Computed values

According to r²SCAN+rVV10, osmium-189 Mössbauer spectra of triclinic K3Os(SO2)(CN)4·H2O (P-1) has a δ(Os) relative to the ¹⁸⁹Ir source of 0.30 mm/s.

At the r2SCAN level, monoclinic ZrCaLi2Se4 (P2/m) shows a calculated smallest direct gap of 0.91 eV.

According to r²SCAN+rVV10, orthorhombic LaSr3Te4 (Cmmm) has an absorptive part of the interband relative permittivity at 3 eV of 1.6 and an absorptive part of the interband relative permittivity at 5 eV of 6.6.

According to r²SCAN+U shifted to the HSE06 gap, LaNiIrO6 (P312) has a refractive index n (λ → ∞) of 2.76, a high-frequency dielectric constant ε∞ of 7.61, a refractive index n (λ = 589 nm) of 3.05, a Δn (long-wavelength limit) of 0.389, a 589 nm birefringence of 0.657 and a direct absorption onset at α = 1 μm⁻¹ of 1.73 eV.

According to r2SCAN, monoclinic C16H18ClNO2 (P2_1) has a r2SCAN gap without SOC of 4.36 eV.

According to r2SCAN, monoclinic Cu2Fe2Sr3As4 (P2/c) has a K0 of 65 GPa.

At the r2SCAN level, TlCuMnS2 (I-4m2) shows an absolute local spin moment on Mn including SOC of 3.92 Bohr magnetons.

At the r2SCAN level, Cu2ZnGaS4 (I-42m) shows a G of 31.0 GPa, a modulus of elasticity of 82.8 GPa, a lateral contraction ratio ν of 0.34, a mass density of 4.38 g/cm3, a B of 84.0 GPa and a universal anisotropy index A^U of 0.96.

According to r2SCAN, HfZrGa2 (I41md) (remark: metallic, and in good metals electrons carry most of the heat) has a B/G of 1.51, a longitudinal elastic wave velocity (vl) of 5.17 km/s, a transverse speed of sound of 3.07 km/s, a Debye-averaged speed of sound of 3.40 km/s, a Debye temperature (ΘD) of 380 K and a lower limit of lattice thermal conductivity of 0.89 W/(m K).

At the r2SCAN level, Sc2ZnSe4 spinel shows an average partial charge on zinc by Bader partitioning of 0.89 e, an average partial charge on scandium by Bader partitioning of 1.81 e and an average partial charge on selenium by Bader partitioning of -1.13 e.

According to r2SCAN, hexagonal Zn7Cu (P-6m2) has an average partial charge on copper by Bader partitioning of -0.19 e and an average partial charge on zinc by Bader partitioning of 0.03 e.

According to r2SCAN, tetragonal Ga3Rb (I-4m2) has a CBM effective mass of 0.69 m0.

According to r2SCAN, orthorhombic SnAu3Sr2 (Pmm2) has a volume-normalized absorption cross section of a small nanosphere in water (400–700 nm) of 23 μm²/μm³ and a volume-normalized absorption cross section of a small nanosphere in water (700–1350 nm) of 10 μm²/μm³.

At the HSE06 level, C12H9BrN2 (P-1) shows a calculated smallest direct gap of 2.07 eV and a calculated E_gap with SO coupling of 1.99 eV.

According to r²SCAN+rVV10, A7 phosphorus (R-3m) has an intensity reflection coefficient at 450 nm of 59 %, an intensity reflection coefficient at 550 nm of 61 %, an intensity reflection coefficient at 633 nm of 62 % and an intensity reflection coefficient at 650 nm of 62 %.

According to r²SCAN+rVV10 shifted to the HSE06 gap, C12H12CdCl2N2 (C2/c) has a refractive index n (λ → ∞) of 1.83, a high-frequency dielectric constant ε∞ of 3.36, a refractive index n (λ = 589 nm) of 1.90, a Δn (long-wavelength limit) of 0.427, a 589 nm birefringence of 0.522 and an Abbe number Vd of 15.